First-principles data

orthorhombic polyethylene (CH2); HSE06+D3; volume: 7 Å³ per atom
ordered Zr0.25Ti0.75O2 (P2/c, No. 13), gap: HSE06, wavelength: 589, thickness: 500; r2SCAN with independent particles and HSE06's gap, where absorption reaches 1 per μm (remark: by direct transitions alone, 0.15 eV above the indirect gap); photon energy at which absorption reaches 1 per μm: 4.79 eV
PaOsGe (Pnma, No. 62); r2SCAN; shear modulus: 50 GPa; Young's modulus: 135 GPa
FeInGa2 (P21/c, No. 14); r2SCAN+rVV10; net moment: 0.0 μB per atom
Ta2N (P-31m); r2SCAN; shear modulus: 162 GPa; Young's modulus: 412 GPa [experimental value: Ta2N (P63/mmc): Young's modulus = 400 GPa (film, vacuum annealed at 600 C, on sapphire, nanoindentation)]
Mg6Cu2Zn (Immm, No. 71); r2SCAN, with independent particles; film's extinction coefficient k at 193 nm: 1.49; film's refractive index n at 193 nm: 0.31
InGaSeS2 (Cmc21); Boltzmann equation in r2SCAN+rVV10; share of the lattice thermal conductivity that is tunnelling between modes at 300 K by the Boltzmann equation in r2SCAN: 2.00 %; ratio of the best direction's lattice thermal conductivity to the worst's at 300 K by the Boltzmann equation in r2SCAN: 6.00; lattice thermal conductivity in its worst direction at 300 K by the Boltzmann equation in r2SCAN: 1.11 W/(m K); mean width of the phonons, as a share of their frequency, at 300 K by the Boltzmann equation in r2SCAN: 2.00 %; mean lattice thermal conductivity in r2SCAN with dispersion forces at 300 K: 4.56 W/(m K)
CsAuP (Cmce, No. 64); r2SCAN+rVV10; density: 6.64 g/cm³; energy above competing phases: -34 meV/atom; cohesive energy: 3.30 eV/atom
Pb2FeOsO6 (R3), wavelength: 193; HSE06; refractive index at 193 nm on HSE06's bands: 2.42; birefringence at 193 nm on HSE06's bands: 0.019
Ta2Fe4ZnSi (P4/mmm, No. 123); r2SCAN+rVV10; mean linear thermal expansion at 300 K in the full quasi-harmonic approximation by r2SCAN: 6.6 10⁻⁶/K; share of the positive part of the expansion at 300 K that modes with a negative Grüneisen parameter cancel, by r2SCAN: 0.00 %
Li2MgTaNb3O8 (R-3m, No. 166); HSE06; calculated band gap: 2.3 eV
NiGeO4 (Cmmm, No. 65); HSE06; calculated least direct gap: 1.17 eV
B2 CoGa; Meep, on r2SCAN; wire-grid extinction ratio at 248 nm: 44.5 dB; wire-grid transmittance at 248 nm: 37 %
barylite-1O (BaBe2Si2O7); r2SCAN; energy of formation: -3.2 eV per atom
ZnNi3O7 (R-3, No. 148); r2SCAN; shear modulus: 50 GPa; Young's modulus: 131 GPa
LiTe3 (Im-3m); r2SCAN+rVV10; shear modulus: 22 GPa; Young's modulus: 58 GPa
L10 CoPt; r2SCAN; shear modulus: 98 GPa; Young's modulus: 258 GPa [experimental value: CoPt (phase not stated): Young's modulus = 196.13 GPa (tempered after quenching, partly ordered)]
ScTaCo2Bi2 (I-42d, No. 122); r2SCAN; energy of formation: -0.2 eV per atom
HfSnO4 (111) (P2/c, No. 13); r2SCAN; surface energy: 1.5 J/m²
defect chalcopyrite ZnIn2Te4 (103); r2SCAN+rVV10; surface energy: 0.5 J/m²
Mg8GeSb (103) (Pmmm, No. 47); r2SCAN+rVV10; surface energy: 0.8 J/m²
TlBi2 (P6/mmm, No. 191); r2SCAN+rVV10; shear modulus: 12 GPa; Young's modulus: 33 GPa
PbGe3O8 (Cmmm, No. 65); r2SCAN; shear modulus: 108 GPa; Young's modulus: 278 GPa
Tl2GeCl6 (Fm-3m); r2SCAN+rVV10; bulk modulus: 23 GPa